Simulation summary

| crystal | space group | system | functional | energy of formation [eV] |
|---|---|---|---|---|
| triclinic CuAl3O6 | P-1 | neutral point defect V_O, oxygen chemical potential at its upper limit | r2SCAN meta-GGA | 2.28 |
| HfZrC | Imma | neutral C vacancy, C-rich | r2SCAN meta-GGA | 3.45 |